Calculated properties

Task: estimate the r2SCAN + dilute-defect thermodynamics result for a single additional Ti atom in Al3Ti (I4/mmm, no. 139) (on the Al sublattice, displacing the host Al, D0_22 type) (remark: not checked against measurements; a host atom left its site as it relaxed; may not be converged with the cell's size).
Answer: effective energy of formation of the defect at low temperature, stoichiometric crystal 4.21 eV